| Compound | Symmetry | System | Method | N(E) within ~0.4 eV of E_F [states/eV per atom] |
|---|---|---|---|---|
| Zr4Zn3Al | P4/mmm | neutral Zn vacancy (site 1 of 2), 32-atom cell | r2SCAN+SOC | 0.725 |